Calculated properties

crystal	symmetry	method	result	experiment
orthorhombic Cu3InO6	Cmmm, #65	Boltzmann equation in the hybrid HSE06	proportion of lattice thermal conductivity due to interband phonon tunnelling at 300 K (Boltzmann transport, HSE06) 3.11 %; mode-averaged phonon linewidth normalized by frequency at 300 K with the HSE06 hybrid functional 2.0 %	-
hexagonal yttrium oxysulfide (Y2O2S)	P6_3/mmc, #194	Boltzmann equation in the hybrid HSE06	proportion of lattice thermal conductivity due to interband phonon tunnelling at 300 K (Boltzmann transport, HSE06) 1.16 %; max-to-min anisotropy ratio of the phonon thermal conductivity at 300 K from HSE06 BTE calculations 1.50; LTC in the most thermally resistive direction at 300 K from the phonon Boltzmann equation at the HSE06 level 11.00 W/mK; average phonon linewidth-to-frequency ratio at 300 K from the Boltzmann transport equation with HSE06 1.08 %; HSE06 lattice thermal conductivity κ_lat at 300 K, averaged over x, y and z 14.6 W/mK	-
4H-gallium nitride	-	Boltzmann equation in the hybrid HSE06	proportion of lattice thermal conductivity due to interband phonon tunnelling at 300 K (Boltzmann transport, HSE06) 0.07 %; max-to-min anisotropy ratio of the phonon thermal conductivity at 300 K from HSE06 BTE calculations 1.14; LTC in the most thermally resistive direction at 300 K from the phonon Boltzmann equation at the HSE06 level 163.02 W/mK; average phonon linewidth-to-frequency ratio at 300 K from the Boltzmann transport equation with HSE06 0.17 %; average lattice thermal conductivity at 300 K from the Boltzmann transport equation (HSE06) 178.51 W/mK; average lattice thermal conductivity at 300 K for a grain size of 20 nm (HSE06) 18.7 W/mK	GaN (wurtzite, P63mc): thermal conductivity = 230 W/(m K) (298 K)
cubic strontium germanate (SrGeO3)	Pm-3m, #221	Boltzmann equation in the hybrid HSE06	proportion of lattice thermal conductivity due to interband phonon tunnelling at 300 K (Boltzmann transport, HSE06) 7.01 %; max-to-min anisotropy ratio of the phonon thermal conductivity at 300 K from HSE06 BTE calculations 1.00; LTC in the most thermally resistive direction at 300 K from the phonon Boltzmann equation at the HSE06 level 8.69 W/mK; average phonon linewidth-to-frequency ratio at 300 K from the Boltzmann transport equation with HSE06 3.28 %; HSE06 lattice thermal conductivity κ_lat at 300 K, averaged over x, y and z 8.7 W/mK	-
B6As	R-3m	Boltzmann equation in the hybrid HSE06	proportion of lattice thermal conductivity due to interband phonon tunnelling at 300 K (Boltzmann transport, HSE06) 0.12 %; max-to-min anisotropy ratio of the phonon thermal conductivity at 300 K from HSE06 BTE calculations 1.23; LTC in the most thermally resistive direction at 300 K from the phonon Boltzmann equation at the HSE06 level 132.71 W/mK; average phonon linewidth-to-frequency ratio at 300 K from the Boltzmann transport equation with HSE06 0.17 %; average lattice thermal conductivity at 300 K from the Boltzmann transport equation (HSE06) 153.25 W/mK; average lattice thermal conductivity at 300 K for a grain size of 20 nm (HSE06) 12.3 W/mK	thermal conductivity = 1.2 W/(cm K) (rhombohedral)
monoclinic ZnAl2SnN4	Pc, #7	Boltzmann equation in the hybrid HSE06	proportion of lattice thermal conductivity due to interband phonon tunnelling at 300 K (Boltzmann transport, HSE06) 0.23 %; max-to-min anisotropy ratio of the phonon thermal conductivity at 300 K from HSE06 BTE calculations 1.07; LTC in the most thermally resistive direction at 300 K from the phonon Boltzmann equation at the HSE06 level 54.53 W/mK; average phonon linewidth-to-frequency ratio at 300 K from the Boltzmann transport equation with HSE06 0.49 %; average lattice thermal conductivity at 300 K from the Boltzmann transport equation (HSE06) 56.34 W/mK; average lattice thermal conductivity at 300 K for a grain size of 20 nm (HSE06) 4.5 W/mK	-
LaZnAlP2O	Pmn21	Boltzmann equation in the hybrid HSE06	proportion of lattice thermal conductivity due to interband phonon tunnelling at 300 K (Boltzmann transport, HSE06) 5.78 %; max-to-min anisotropy ratio of the phonon thermal conductivity at 300 K from HSE06 BTE calculations 2.12; LTC in the most thermally resistive direction at 300 K from the phonon Boltzmann equation at the HSE06 level 2.37 W/mK; average phonon linewidth-to-frequency ratio at 300 K from the Boltzmann transport equation with HSE06 3.05 %; HSE06 lattice thermal conductivity κ_lat at 300 K, averaged over x, y and z 3.5 W/mK	-
triclinic CuSnF6	P-1, #2	Boltzmann equation in the hybrid HSE06	proportion of lattice thermal conductivity due to interband phonon tunnelling at 300 K (Boltzmann transport, HSE06) 12.36 %; average phonon linewidth-to-frequency ratio at 300 K from the Boltzmann transport equation with HSE06 4.10 %	-